Simulation summary

As measured, CrSi (P213) has a band gap of 0 eV (metallic, no gap). When B20 CrSi (u: 5.1, j: 0.88, double counting: fixed, bands: r2scan, kelvin: 600) is calculated with r2SCAN+DMFT at 600 K with U = 5.1 eV, J = 0.88 eV and a fixed double counting, paramagnetic, the charge gap of the paramagnetic DMFT solution is 0.0 eV, the DMFT long-time local moment along one axis in the paramagnetic state, maximum over sites is 1.02 μB and the maximum DMFT instantaneous local moment √⟨m_z²⟩ is 2.27 μB.
When tetragonal Ti₄GeSb₂ (#140) is calculated with r2SCAN+DMFT at 600 K with a fixed double counting, paramagnetic, the charge gap of the paramagnetic DMFT solution is 0.0 eV, the DMFT mass renormalization is 1.27, the DMFT electronic specific heat coefficient per formula unit is 18.1 mJ/(mol K²), the maximum DMFT instantaneous local moment √⟨m_z²⟩ is 1.63 μB and the DMFT long-time local moment along one axis in the paramagnetic state, maximum over sites is 0.25 μB.
When tetragonal MgFePt₆ (#123) (u: 5.6, double counting: fixed, bands: pbesol, kelvin: 600) is calculated with PBEsol+DMFT at 600 K with U = 5.6 eV and a fixed double counting, paramagnetic, the charge gap of the paramagnetic DMFT solution is 0.0 eV, the DMFT long-time local moment along one axis in the paramagnetic state, maximum over sites is 2.90 μB and the maximum DMFT instantaneous local moment √⟨m_z²⟩ is 3.05 μB.
We ran r2SCAN+DMFT at 600 K with a fixed double counting, paramagnetic on monoclinic LiCo₂Ni₈ (#12) and found that its charge gap of the paramagnetic DMFT solution is 0.0 eV, its maximum DMFT instantaneous local moment √⟨m_z²⟩ is 1.61 μB and its DMFT long-time local moment along one axis in the paramagnetic state, maximum over sites is 0.90 μB.
We ran r2SCAN+DMFT at 600 K with a fixed double counting, paramagnetic on hexagonal Fe₃GaSn₂ (#191) and found that its charge gap of the paramagnetic DMFT solution is 0.0 eV, its maximum DMFT instantaneous local moment √⟨m_z²⟩ is 2.20 μB and its long-time local moment from DMFT is 1.56 μB.
We ran PBEsol+DMFT at 600 K with a fixed double counting, paramagnetic on rhombohedral NbNi (#166) and found that its charge gap of the paramagnetic DMFT solution is 0.0 eV, its DMFT mass renormalization is 1.26, its DMFT electronic specific heat coefficient per formula unit is 6.5 mJ/(mol K²), its maximum DMFT instantaneous local moment √⟨m_z²⟩ is 1.78 μB and its DMFT long-time local moment along one axis in the paramagnetic state, maximum over sites is 0.23 μB.
When monoclinic Co₂Al₉ (#14) is calculated with r2SCAN+DMFT at 600 K with a fixed double counting, paramagnetic, the charge gap of the paramagnetic DMFT solution is 0.0 eV, the DMFT mass renormalization is 1.07, the maximum DMFT instantaneous local moment √⟨m_z²⟩ is 1.25 μB and the DMFT long-time local moment along one axis in the paramagnetic state, maximum over sites is 0.04 μB.
When V₄AlC₃ MAX phase is calculated with PBEsol+DMFT at 600 K with a fixed double counting, paramagnetic, the charge gap of the paramagnetic DMFT solution is 0.0 eV, the DMFT mass renormalization is 1.21, the DMFT electronic specific heat coefficient per formula unit is 8.2 mJ/(mol K²), the maximum DMFT instantaneous local moment √⟨m_z²⟩ is 1.77 μB and the DMFT long-time local moment along one axis in the paramagnetic state, maximum over sites is 0.11 μB.
We ran PBEsol+DMFT at 600 K with a fixed double counting, paramagnetic on Y2Co2SiC (Immm) and found that its charge gap of the paramagnetic DMFT solution is 0.0 eV, its DMFT mass renormalization is 1.18, its DMFT electronic specific heat coefficient per formula unit is 11.5 mJ/(mol K²), its instantaneous local moment from dynamical mean-field theory is 1.416 μB and its long-time local moment from DMFT is 0.14 μB.
We ran r2SCAN+DMFT at 600 K with J = 0.3 eV and a fixed double counting, paramagnetic on tetragonal Mn₃Co₄Ge (#139) (j: 0.3, double counting: fixed, bands: r2scan, kelvin: 600) and found that its charge gap of the paramagnetic DMFT solution is 0.0 eV, its DMFT long-time local moment along one axis in the paramagnetic state, maximum over sites is 0.98 μB and its maximum DMFT instantaneous local moment √⟨m_z²⟩ is 1.88 μB.
We ran r2SCAN+DMFT at 600 K, paramagnetic on tetragonal CaMnC (#129) (double counting: following, kelvin: 600) and found that its charge gap of the paramagnetic DMFT solution is 0.0 eV.
We ran PBEsol+DMFT at 600 K with a fixed double counting, paramagnetic on trigonal Ti₃NbAl₂ (#164) and found that its charge gap of the paramagnetic DMFT solution is 0.0 eV, its DMFT mass renormalization is 1.20, its DMFT electronic specific heat coefficient per formula unit is 19.4 mJ/(mol K²), its maximum DMFT instantaneous local moment √⟨m_z²⟩ is 1.73 μB and its DMFT long-time local moment along one axis in the paramagnetic state, maximum over sites is 0.25 μB.
Experimentally, MnAl3 (phase not stated) has a band gap of 0 eV (metallic, no gap). We ran r2SCAN+DMFT at 600 K with a fixed double counting, paramagnetic on MnAl3 (I4/mmm) and found that its charge gap of the paramagnetic DMFT solution is 0.0 eV, its maximum DMFT instantaneous local moment √⟨m_z²⟩ is 2.32 μB and its DMFT long-time local moment along one axis in the paramagnetic state, maximum over sites is 1.60 μB.
When cubic Fe₇Al (#225) is calculated with r2SCAN+DMFT at 600 K with a fixed double counting, paramagnetic, the charge gap of the paramagnetic DMFT solution is 0.0 eV, the maximum DMFT instantaneous local moment √⟨m_z²⟩ is 2.19 μB and the DMFT long-time local moment along one axis in the paramagnetic state, maximum over sites is 1.40 μB.
We ran r2SCAN+DMFT at 600 K with a fixed double counting, paramagnetic on monoclinic FeNbTe₂ (#14) and found that its charge gap of the paramagnetic DMFT solution is 0.0 eV, its maximum DMFT instantaneous local moment √⟨m_z²⟩ is 2.12 μB and its long-time local moment from DMFT is 1.29 μB.
We ran PBEsol+DMFT at 600 K with a fixed double counting, paramagnetic on VNiRh2 (R-3m) and found that its charge gap of the paramagnetic DMFT solution is 0.0 eV, its DMFT mass renormalization is 1.43, its DMFT electronic specific heat coefficient per formula unit is 11.2 mJ/(mol K²), its maximum DMFT instantaneous local moment √⟨m_z²⟩ is 1.88 μB and its DMFT long-time local moment along one axis in the paramagnetic state, maximum over sites is 0.20 μB.
We ran r2SCAN+DMFT at 600 K with J = 0.52 eV and a fixed double counting, paramagnetic on hexagonal MnFeAl (#194) (j: 0.52, double counting: fixed, bands: r2scan, kelvin: 600) and found that its charge gap of the paramagnetic DMFT solution is 0.0 eV, its DMFT long-time local moment along one axis in the paramagnetic state, maximum over sites is 1.94 μB and its maximum DMFT instantaneous local moment √⟨m_z²⟩ is 2.56 μB.
When orthorhombic LaCoAl₄ (#51) is calculated with PBEsol+DMFT at 600 K with a fixed double counting, paramagnetic, the charge gap of the paramagnetic DMFT solution is 0.0 eV, the DMFT mass renormalization is 1.09, the DMFT electronic specific heat coefficient per formula unit is 3.6 mJ/(mol K²), the maximum DMFT instantaneous local moment √⟨m_z²⟩ is 1.33 μB and the DMFT long-time local moment along one axis in the paramagnetic state, maximum over sites is 0.05 μB.
When tetragonal Mo₂MnB₂ (#127) is calculated with r2SCAN+DMFT at 600 K with a fixed double counting, paramagnetic, the charge gap of the paramagnetic DMFT solution is 0.0 eV, the maximum DMFT instantaneous local moment √⟨m_z²⟩ is 2.51 μB and the DMFT long-time local moment along one axis in the paramagnetic state, maximum over sites is 1.84 μB.
We ran PBEsol+DMFT at 600 K with a fixed double counting, paramagnetic on orthorhombic NbNiAs (#62) (double counting: fixed, bands: pbesol, kelvin: 600) and found that its charge gap of the paramagnetic DMFT solution is 0.0 eV, its DMFT mass renormalization is 1.18, its DMFT electronic specific heat coefficient per formula unit is 1.0 mJ/(mol K²), its DMFT long-time local moment along one axis in the paramagnetic state, maximum over sites is 0.02 μB and its maximum DMFT instantaneous local moment √⟨m_z²⟩ is 1.72 μB.
We ran PBEsol+DMFT at 600 K with a fixed double counting, paramagnetic on Mn3Ga2Al (Cmmm) and found that its charge gap of the paramagnetic DMFT solution is 0.0 eV, its maximum DMFT instantaneous local moment √⟨m_z²⟩ is 3.19 μB and its DMFT long-time local moment along one axis in the paramagnetic state, maximum over sites is 2.90 μB.
We ran r2SCAN+DMFT at 600 K with a fixed double counting, paramagnetic on V3CAs (Cmcm) and found that its charge gap of the paramagnetic DMFT solution is 0.0 eV, its DMFT mass renormalization is 1.25, its DMFT electronic specific heat coefficient per formula unit is 9.9 mJ/(mol K²), its maximum DMFT instantaneous local moment √⟨m_z²⟩ is 1.81 μB and its DMFT long-time local moment along one axis in the paramagnetic state, maximum over sites is 0.18 μB.
When orthorhombic FeCoB (#69) is calculated with PBEsol+DMFT at 600 K with a fixed double counting, paramagnetic, the charge gap of the paramagnetic DMFT solution is 0.0 eV, the DMFT mass renormalization is 2.25, the DMFT electronic specific heat coefficient per formula unit is 39.9 mJ/(mol K²), the maximum DMFT instantaneous local moment √⟨m_z²⟩ is 2.04 μB and the DMFT long-time local moment along one axis in the paramagnetic state, maximum over sites is 1.15 μB.
When orthorhombic FeNiSi (#62) is calculated with r2SCAN+DMFT at 600 K with a fixed double counting, paramagnetic, the charge gap of the paramagnetic DMFT solution is 0.0 eV, the maximum DMFT instantaneous local moment √⟨m_z²⟩ is 2.00 μB and the DMFT long-time local moment along one axis in the paramagnetic state, maximum over sites is 1.21 μB.